Computed values

Compound  Functional  Remark  Result
a single Nb adatom at a close-packed step of Ni(100)  RPBE  the adatom is metastable, as it's lower once it enters or rearranges the surface  nearest-neighbour distance to Ni at the foot of the step 2.37 Å; Bader net atomic charge at the bottom of the step 0.92 e; magnitude of the Hirshfeld spin moment at the step's foot 0.35 μB
a single Zn adatom on bare NiAl(110)  r2SCAN+rVV10  -  nearest-neighbor Ni distance at the lowest-energy site 2.34 Å; height above the topmost atom of the clean surface at the most stable adsorption site 1.66 Å; Bader charge q in the most favorable site 0.00 e; magnitude of the Hirshfeld atomic spin population N↑ − N↓ of the adatom at the minimum-energy site 0.00 μB